| compound | space group | system | method | strain energy [meV/atom] | uniaxial tensile stress (negative in compression) [GPa] |
|---|---|---|---|---|---|
| CaClI | C2/m, No. 12 | under uniaxial strain of +1.5% in the [001] direction | r2SCAN+D3(BJ) | 0.783 | 0.484 |